First-principles data

Task: estimate the TASK on r2SCAN geometries result for Sn-doped GaN (P63mc, 6.25% of N sites substituted, 2.7×10²¹ cm⁻³) (periodic charge-neutral doping, pristine r2SCAN lattice constants, SOC not included) (remark: not checked against measurements).
Answer: calculated energy centroid of the third-lowest spin-majority defect band in the gap relative to the valence-band edge 2.39 eV, calculated bottom of the third-lowest majority-spin impurity band in the gap (above the valence band edge) 1.55 eV, calculated top of the third-lowest majority-spin impurity band in the gap (above the valence band edge) 3.07 eV, occupancy of the 3rd-lowest majority-spin in-gap impurity band 80 %, share on Sn of the third-lowest majority-spin impurity band in the gap 36 % and share on Sn's neighbors of the third-lowest majority-spin impurity band in the gap 27 %